DFT results

Crystal	Case	Functional	Remark	Solute contribution to the specific grain boundary resistance [fΩ m²]	Specific resistance [fΩ m²]	R̄ [%]	Landauer G/A [×10¹⁵ S/m²]
S at the Σ9 (221)[1-10] symmetric tilt grain boundary in fcc Cu	substituting for Cu, 1.3 solute atoms per nm²	LAK + Landauer transport	the same calculation in r2SCAN missed its lab check on pure metals' clean boundaries; may not be converged	0.158	0.411	31.9	0.7754
Si at the Σ3 (112)[1-10] symmetric tilt grain boundary (coherent twin) in bcc Mo	substituting for Mo, 1.37 solute atoms per nm²	r²SCAN + Landauer transport	this method missed its lab check on pure metals' clean boundaries; may not be converged	0.082	0.742	47.1	0.6345
Sc-decorated Σ7 (21-30)[0001] STGB of HCP Ru	Ru-site substitution, solute areal density 3.28 nm⁻²	PBEsol + Landauer transport	the same calculation in r2SCAN missed its lab check on pure metals' clean boundaries; may not be converged	0.233	0.812	54.2	0.6673